- Mo3Si [Pm-3n], Nb on Mo's site: optB86b-vdW on r2SCAN geometries (remark: not checked against measurements) Nb impurity formation energy, referenced to bulk Nb and bulk Mo -0.35 eV
- hexagonal Ta<sub>5</sub>N<sub>6</sub> [P6<sub>3</sub>/mcm, #193], F bound to the N vacancy, F adjacent to 4 Ta and 4 N, including the cost of creating the N vacancy, relative to gas-phase F<sub>2</sub> and pure nitrogen: RPBE on rescaled r2SCAN geometries (remark: not checked against measurements; the real crystal is probably full of vacancies, unlike this ideal one) energy of solution ΔE<sub>sol</sub> (ZPE not included) -0.31 eV, energy of solution corrected for zero-point vibrations using r2SCAN frequencies -0.29 eV
- amorphous WO3, one H2 molecule, at one cell's lowest site, centred 2.89 Å from the nearest atom of the undisturbed glass, closest contact H to O 2.65 Å: rev-vdW-DF2 on r2SCAN+rVV10 geometries (remark: not checked against measurements; a learned potential made the glass; its cells are open ones, with large voids) ΔE<sub>sol</sub> (free gas → dissolved state, negative if exothermic) -0.10 eV
- cubic Ni<sub>3</sub>Si [Pm-3m, #221], point defect Na<sub>Ni</sub>, chemical potentials bounded by the elemental phases or spontaneous vacancy formation, competing compounds not considered: optB86b-vdW on r2SCAN geometries (remark: not checked against measurements) Na impurity formation energy in the Ni-rich limit, referenced to bulk Na 2.88 eV, Na impurity formation energy in the Si-rich limit, referenced to bulk Na 2.28 eV